Computed values

compound, symmetry, theory, result
tetragonal gold(I) chloride, I41/amd, HSE06 + SOC, intrinsic σ/τ along the a axis at 900 K 4.8e-05 ×10¹⁸ per Ω m s; relaxation-time-normalized electrical conductivity of the undoped crystal parallel to the c axis at 900 K 7.5e-05 ×10¹⁸ per Ω m s
trigonal Nb10Ge7, P-31m, DFT-r2SCAN, superconducting T_c for a Coulomb pseudopotential of 0.10 2.9 K; superconducting T_c for a Coulomb pseudopotential of 0.16 0.99 K